Simulation summary

[hybrid DFT (HSE06)] Li4NCl in R-3m: theoretical direct band gap = 3.09 eV, D_calc = 1.72 g/cc, E_hull (compound itself excluded from the hull) = -11 meV atom⁻¹